crystal & space group & system & theory & remark & result \\
\hline
monoclinic zirconia & P2$_{1}$/c & Ag-for-Zr substitution (AgZr), μ$_{tot}$(q = +1) = 0 μB, μ$_{tot}$(q = 0) = 1 μB & HSE & the same atoms are lower as another defect; the spin is unsure; one charge is never the lowest (negative U) & transition level ε(+1/0) measured from the VBM 1.70 eV; transition level ε(+1/0) measured down from the CBM 3.59 eV \\
α-AlF3(01-12) at its sixfold site & - & top Al atom (originally bonded to 6 F) carrying 1 TMEDA (TMEDA = tetramethylethylenediamine), 1.92 nm² cell & r²SCAN+rVV10 & - & net Bader charge on the Al atom 2.64 e; net Bader charge of all ligands 0.14 e; outward relaxation of the Al atom -0.02 Å; shortest Al–surface bond length 1.77 Å; residual coordination number of the Al atom to the surface 5 \\
AlH(iPr-amd) adsorbed on Al-terminated Ni2Al3(10-11) & - & iPr-amd: N,N'-diisopropylacetamidinate & RPBE//rev-vdW-DF2 & the same calculation in rev-vdW-DF2 missed its lab check & ΔE$_{form}$ (ref. Al(s), CH$_{4}$(g), NH$_{3}$(g), H$_{2}$(g)) 7.59 eV \\
α-cristobalite SiO$_{2}$(101) surface with 4.9 single silanol groups per nm² & - & band of the Hf-N stretch of N bonded to two C and Hf (mixed with the rock of CH3 bonded to N; 2 modes per cell) at the reacting site after the step Hf-O-H* + Hf(NMe2)4 → Hf-O-Hf(NMe2)3* + HNMe2 (earlier: HfCl4 binds at O-H and loses Cl as HCl, then H2O replaces the grafted group's Cl with OH, releasing HCl (three times)), 1.6 nm² surface cell & rev-vdW-DF2 & the product may have lower forms & d$_{avg}$ of the bonds involved in the stretching mode 2.044 Å \\